Calculated properties

Rh_2 cluster on α-cristobalite SiO2(101) (2.4 OSiMe3/nm², 2.4 OH/nm²), minimum-energy surface-parallel geometry | r2SCAN+rVV10 (remark: may include a change of the surface itself; an atom lies within the surface; the flat form isn't level) | shortest Rh-Rh distance within the cluster: 2.52 Å | shortest distance to a surface H atom: 1.66 Å | net Bader charge on the cluster: 0.16 e | net Hirshfeld spin moment on the cluster: 0.0 μB | adhesion energy against the free cluster frozen in this shape (positive if bound): 2.26 eV